the bcc Mo(110) / bcc W(110) junction (listed bottom to top, strain ≤ 0.3%, close-packed rows parallel) was studied in DFT-r2SCAN (remark: an idealized interface), where its net Bader charge per area of the lower Mo equals 0.7 e/nm² and its net Bader charge per area of the upper W equals -0.7 e/nm².
Within DFT-r2SCAN, the Mo/Ta2ON/Mo via interface, bcc (110) on both sides, with ≈10 Å of melt-quenched Ta2ON (lowest total energy among 3 small samples, stack order bottom → top, close-packed rows aligned parallel) (remark: a learned potential made the glass; the film is partly ordered) is found to have a net Bader charge per area of the lower Mo of -2.2 e/nm², a net Bader charge per area of the Ta2ON of -0.4 e/nm² and a net Bader charge per area of the upper Mo of 2.6 e/nm².
the bcc Mo(110) / fluorite AuAl2(110) junction (layers bottom-up, 4:1 surface cells, max. strain 2.4%, close-packed directions parallel) was studied in DFT-r2SCAN (remark: an idealized interface), where its net Bader charge per area of the lower Mo equals -0.9 e/nm² and its net Bader charge per area of the upper AuAl2 equals 0.9 e/nm².
the bcc Mo(001) / fcc Rh(001) junction (bottom-to-top order, 10:13 surface-cell match, maximum strain 1.4%, 15° twist between close-packed rows of successive crystals) was studied in DFT-r2SCAN (remark: an idealized interface), where its net Bader charge per area of the lower Mo equals 6.0 e/nm² and its net Bader charge per area of the upper Rh equals -6.0 e/nm².
Within DFT-r2SCAN, the Mo/Ru interface with (001)_bcc ∥ (10-10)_hcp (bottom-to-top order, 7:6 surface-cell match, maximum strain 1.5%, 11° twist between close-packed rows of successive crystals) (remark: an idealized interface; a lower structure may exist) is found to have a net Bader charge per area of the lower Mo of 5.1 e/nm² and a net Bader charge per area of the upper Ru of -5.1 e/nm².
the bcc Mo(110) / 4 atomic planes of W2N (fcc metal with ordered N in half of its octahedral holes)(001) / bcc Mo(110) junction (listed from the bottom up, matched at 8:3:8 surface cells, strained by up to 2.6%, each crystal's close-packed rows turned from the last one's by 8° then 8°) was studied in DFT-r2SCAN (remark: an idealized interface; a layer is distorted or partly rebuilt; a lower structure may exist), where its net Bader charge per area of the lower Mo equals 1.9 e/nm², its net Bader charge per area of the W2N equals -4.5 e/nm² and its net Bader charge per area of the upper Mo equals 2.6 e/nm².
the bcc Mo(110) / about 7 Å of melt-quenched MoO2 / fcc Rh(111) junction (the lowest in energy of 3 small samples, listed from the bottom up, matched at 14:15 surface cells, strained by up to 1.7%, each crystal's close-packed rows turned from the last one's by 11°) was studied in DFT-r2SCAN (remark: a learned potential made the glass), where its net Bader charge per area of the lower Mo equals 10.4 e/nm², its net Bader charge per area of the MoO2 equals -6.3 e/nm² and its net Bader charge per area of the upper Rh equals -4.1 e/nm².
Within DFT-r2SCAN, the bcc Mo(110) / I4/mmm Pt2Si(112) junction (bottom-to-top order, 6:2 surface-cell match, maximum strain 2.9%, 16° twist between close-packed rows of successive crystals) (remark: an idealized interface) is found to have a net Bader charge per area of the lower Mo of 3.7 e/nm² and a net Bader charge per area of the upper Pt2Si of -3.7 e/nm².
Within DFT-r2SCAN, the bcc Mo(110) / 7 atomic planes of N-terminated WC-type TaN(0001) / bcc Mo(110) junction (listed from the bottom up, matched at 15:14:15 surface cells, strained by up to 0.9%, close-packed rows parallel) (remark: an idealized interface) is found to have a net Bader charge per area of the lower Mo of 9.2 e/nm², a net Bader charge per area of the TaN of -18.5 e/nm² and a net Bader charge per area of the upper Mo of 9.2 e/nm².
Within DFT-r2SCAN, the Mo/Mo2O5/Mo via interface, bcc (110) on both sides, with ≈7 Å of melt-quenched Mo2O5 (lowest total energy among 3 small samples, stack order bottom → top, close-packed rows aligned parallel) (remark: a learned potential made the glass; the film has reacted with the leads) is found to have a net Bader charge per area of the lower Mo of 9.7 e/nm², a net Bader charge per area of the Mo2O5 of -17.3 e/nm² and a net Bader charge per area of the upper Mo of 7.6 e/nm².
the bcc Mo(110) / B20 CoSi(001) junction (listed from the bottom up, matched at 8:3 surface cells, strained by up to 2.2%, each crystal's close-packed rows turned from the last one's by 10°) was studied in DFT-r2SCAN (remark: an idealized interface), where its net Bader charge per area of the lower Mo equals 2.5 e/nm² and its net Bader charge per area of the upper CoSi equals -2.5 e/nm².
Within DFT-r2SCAN, the bcc Mo(110) / 3 atomic planes of Ta-terminated rock-salt TaN(111) / bcc W(110) junction (listed from the bottom up, matched at 6:5:6 surface cells, strained by up to 1.1%, each crystal's close-packed rows turned from the last one's by 19° then 19°) (remark: an idealized interface) is found to have a net Bader charge per area of the lower Mo of -1.8 e/nm², a net Bader charge per area of the TaN of 4.4 e/nm² and a net Bader charge per area of the upper W of -2.6 e/nm².